First-principles data

compound, space group, theory, remark, mixing enthalpy with respect to R3m CdZn2S3 and R3m CdMg2S3 [meV atom⁻¹]
Cd2Mg3ZnS6, Pm, B3PW91, doubtful: it includes the strain energy of another functional's geometry, 2.655